DFT results

When Li on Ga's site next to Si on Ga's site in beta-Ga2O3 (C2/m) (charge +1, at a 4-fold site of Ga, C1 symmetry, local vibrational mode: the 2nd highest of 3, mainly a stretch of O-Si) is calculated with DFT (r2SCAN) (remark: its lab check passed, but had no case like this; may lie within the host's longitudinal optical band), the vibrational frequency in the harmonic approximation is 855 1/cm, the harmonic LVM frequency ω with ³⁰Si instead of ²⁸Si as the defect Si atom is 847 1/cm and the ω_harm (¹⁶O→¹⁸O, one O at 1.66 Å from defect Si) is 839 1/cm.
We ran r2SCAN+rVV10 on the band of the O-H stretch of OH bonded to Hf (the lower in wavenumber of 2 such; one mode per cell) at the reacting site after the step Hf-O-H* + SiMe3(NMe2) → Hf-O-SiMe3* + HNMe2 (earlier: HfCl4 binds at O-H and loses Cl as HCl, then H2O replaces the grafted group's Cl with OH, releasing HCl (three times)) on low-cristobalite SiO2(101) (single-silanol coverage: 4.9 nm⁻²) (1.6 nm² cell) (remark: such values missed their lab check in r2SCAN+rVV10; the product may have lower forms) and found that its vibrational frequency in the harmonic approximation is 3810 1/cm, its Morse estimate of the anharmonic vibrational wave number is 3626 1/cm and its harmonic frequency ω of the deuterated analog (D for H) is 2773 1/cm.
We ran DFT-PBEsol on the band of the bend of OH bonded to two Zr (the 2nd highest in wavenumber of 4 such; one mode per cell) at the reacting site before the step O-H* + SiMe3(NMe2) → O-SiMe3* + HNMe2 on hydroxylated m-ZrO2(001) (7.5 μ-OH per nm²) (1.1 nm² cell) (remark: such values missed their lab check in r2SCAN+rVV10) and found that its vibrational frequency in the harmonic approximation is 650 1/cm.
We ran RPBE at r2SCAN's lattice on a complex of O-site N and Sn-site Zn in tetragonal rutile tin dioxide (charge +2, C1 symmetry, local vibrational mode: the 2nd highest of 2 found about its light atoms, an asymmetric O-N-O stretch) (remark: its lab check passed, but had no case like this) and found that its vibrational frequency in the harmonic approximation is 810 1/cm.
When C on O's site next to Sr on Hf's site in HfO2 (Pca21) (charge -2, at a 4-fold site of O, C1 symmetry, local vibrational mode: the only one, an asymmetric Hf-C-Hf stretch) is calculated with PBEsol at r2SCAN's lattice (remark: its lab check passed, but had no case like this), the vibrational frequency in the harmonic approximation is 873 1/cm.
When a gain peak (mostly the Si-H stretch of SiH3 bonded to Si; the lower in wavenumber of 2 such) in the infrared difference spectrum (after less before, reacting groups only, field normal to the surface, 20 cm-1 line width) of the step SiH3CH3(g) → SiH3* + CH3* (at two bonded surface atoms (bare Si and bare Si)) on otherwise H-covered Si(110) (1.3 nm² cell) is calculated with r2SCAN+rVV10 (remark: the product may have lower forms), the vibrational frequency in the harmonic approximation is 2186 1/cm.
We ran HSE06 at r2SCAN's lattice on Na on Ga's site in wurtzite GaN (P63mc) (charge -2, C3v symmetry, local vibrational mode: the highest of 7, mostly of atoms other than the defect's Na, 2-fold degenerate) (remark: may lie within the host's longitudinal optical band) and found that its vibrational frequency in the harmonic approximation is 788 1/cm.
When the band of the antisymmetric Si-C stretch of CH3 bonded to Mo and Si (one mode per cell) at the reacting site before the step Cl* + SiMe3* → SiMe3Cl (earlier: SiMe3Cl dissociates at its bond to Cl) on clean Mo(110) surface (1.1 nm² cell) is calculated with r2SCAN+rVV10 (remark: such values missed their lab check in r2SCAN+rVV10), the vibrational frequency in the harmonic approximation is 647 1/cm.
We ran r2SCAN+rVV10 on the band of the C-H stretch of CH3 bonded to N (the highest in wavenumber of 3 such; one mode per cell) at the reacting site after the step SiMe3(NMe2) → SiMe3* + NMe2* on bare hexagonal La2O3(0001) (1.2 nm² cell) (remark: such values missed their lab check in r2SCAN+rVV10; the product may have lower forms) and found that its vibrational frequency in the harmonic approximation is 2992 1/cm, its Morse estimate of the anharmonic vibrational wave number is 2844 1/cm and its harmonic frequency ω of the deuterated analog (D for H) is 2206 1/cm.
When a complex of a vacant Ge site and H in an interstitial position in rutile germanium dioxide (charge -3, Cs symmetry, local vibrational mode: the highest of 2, mainly a stretch of O-H) is calculated with RPBE at r2SCAN's lattice, the vibrational frequency in the harmonic approximation is 3280 1/cm.
When a complex of the O self-interstitial and the O self-interstitial in α-alumina (charge +2, C1 symmetry, local vibrational mode: the 2nd highest of 2, mainly a stretch of O-O) is calculated with RPBE at r2SCAN's lattice (remark: its lab check passed, but had no case like this), the vibrational frequency in the harmonic approximation is 1105 1/cm.
When B on Si's site next to B on Si's site in 4H-SiC (P63mc) (4H polytype, charge 0, C1 symmetry, local vibrational mode: the 3rd highest of 4, mostly of atoms other than the defect's B and B, in a phonon gap) is calculated with HSE06 at r2SCAN's lattice (remark: its lab check passed, but had no case like this), the vibrational frequency in the harmonic approximation is 705 1/cm.
We ran DFT (r2SCAN) on P on Ge's site next to interstitial F in zinc-blende SiGe (F-43m) (an ordered alloy, charge 0, C3v symmetry, local vibrational mode: the 5th highest of 5, 2-fold degenerate, in a phonon gap) (remark: its lab check passed, but had no case like this) and found that its vibrational frequency in the harmonic approximation is 252 1/cm.
When the band of the symmetric C-H stretch of CH3 bonded to N (3 modes per cell) at the reacting site before the step N-Hf(NH2)(NMe2)2* + NH3 → N-Hf(NH2)2(NMe2)* + HNMe2 (earlier: Hf(NMe2)4 binds at N-H and loses NMe2 as HNMe2, then NH3 replaces the grafted group's NMe2 with NH2, releasing HNMe2) on β-Si3N4(0001) with 6.0 NH2 and 6.0 NH per nm² (1.5 nm² cell) is calculated with rev-vdW-DF2 (remark: such values missed their lab check in r2SCAN+rVV10), the mean harmonic wavenumber weighted by IR intensity is 2825 1/cm.
When a complex of P-site O and In-site Si in zinc-blende indium phosphide (charge 0, Cs symmetry, local vibrational mode: the highest of 8, mainly a stretch of Si-O) is calculated with DFT (r2SCAN), the vibrational frequency in the harmonic approximation is 882 1/cm, the harmonic wavenumber for a supercell of 64 lattice sites with single-k-point sampling is 878 1/cm, the harmonic wavenumber after ¹⁶O → ¹⁸O isotopic substitution of the defect's oxygen is 851 1/cm and the harmonic LVM frequency ω with ³⁰Si instead of ²⁸Si as the defect Si atom is 871 1/cm.
We ran r2SCAN+rVV10 on the band of the bend of OH bonded to Ga and In (the 4th highest in wavenumber of 4 such; 2 modes per cell) at the reacting site after the step O-H* + WF6 → O-WF5* + HF on amorphous InGaZnO4 with 6.9 OH per nm² (1.2 nm² cell) (remark: such values missed their lab check in r2SCAN+rVV10; one small patch, and a learned potential made the glass; the product may have lower forms) and found that its mean harmonic wavenumber weighted by IR intensity is 488 1/cm and its harmonic frequency ω of the deuterated analog (D for H) is 409 1/cm.